## MgZnK2F6 (space group Fm-3m)
HSE06 results
calculated band gap E_g: 8.08 eV

## Bi2Te3-type In2Te3 (space group R-3m), -2.4% uniaxial strain along [0001]
HSE06+D3(BJ) results
calculated band gap E_g: 0.00 eV
experimental value: unstrained In2Te3 (F-43m): band gap = 1.0 eV (298 K)